Calculated properties

## RbLiSnAs2 in C2/m
r2SCAN+rVV10 results
electron density of states mass: 0.16 m_e
effective density of conduction states at 300 K: 1.5e+18 per cm³
distance to the next conduction band: 0.95 eV
hole mass: 0.91 m_e
hole density of states mass: 2.7 m_e
effective density of valence states at 300 K: 1.1e+20 per cm³

## Ba2SrCaSb2O in Immm
r2SCAN+rVV10 results
energy above hull: 9 meV/atom
cohesive energy: 4.33 eV/atom
density: 5.00 g/cm³
formation energy with spin-orbit coupling: -1.894 eV/atom

## ScSnTaO6 in P42nm
hybrid DFT (HSE06) results
computed least direct gap: 4.23 eV
computed band gap with spin-orbit coupling: 4.23 eV
computed least direct gap with spin-orbit coupling: 4.23 eV

## KTe2O6 in C2/m
DFT (r2SCAN) results
energy above hull: 0.0 meV/atom
cohesive energy: 3.76 eV/atom
density: 4.94 g/cm³
formation energy with spin-orbit coupling: -1.248 eV/atom

## Na2CeMgS4 in P2/m
r2SCAN + spin-orbit coupling results
valence spin splitting: 0.00 meV
valence spin splitting coefficient α: 0.00 eV Å
conduction spin splitting: 0.00 meV
conduction spin splitting coefficient α: 0.00 eV Å

## CaAgAs in P21/m
DFT (r2SCAN) results
nearest neighbours (Ag–As): 2.74 Å
nearest neighbours (Ca–As): 2.97 Å

## PtAgAu2 in Cmmm
DFT (r2SCAN) results
states at Fermi level with spin-orbit coupling: 0.34 per eV per atom

## CsBiCuBr6 in P1
hybrid DFT (HSE06) results
computed band gap: 1.58 eV

## Tb2MnGa6 in Fm-3m
DFT (r2SCAN) results
volume: 18.4 Å³ per atom

## Cu2MnZr8(PO4)12 in P-1
r2SCAN+U results
mean electron mass: 14.00 electron masses

## SrCa3Zn2 in P4mm
DFT (r2SCAN) results
nearest neighbours (Ca–Zn): 3.15 Å
nearest neighbours (Sr–Zn): 3.33 Å

## Ag2PtF8 in C2/m
DFT (r2SCAN) results
elastic constant (C46): -2.4 GPa

## tetragonal spinel Cu2GeO4
DFT (r2SCAN) results
electrons per atom (filled shells, O 2p): 5.1
band centre from the valence band top (filled shells, O 2p): -3.64 eV

## Nd2GdAuO6 in P-1
DFT (r2SCAN) results
mean electron mass: 1.90 electron masses

## NaLuPo2 in R-3m
r2SCAN+rVV10 results
volume: 32.3 Å³ per atom

## Ag2Au2Zn3 in C2/m
DFT (r2SCAN) results
permittivity at 633 nm (ε1): -18
permittivity at 633 nm (ε2): 13